Computed values

Task: estimate the DFT (r2SCAN) result for the Fe-Co-Pd compound FeCo3Pd2 (#164).
Answer: D(E) averaged from about 0.2 eV below to about 0.2 eV above EF 0.773 states/eV per atom, spin polarization around the Fermi energy -65.02 % and maximum local spin moment 2.996 μ_B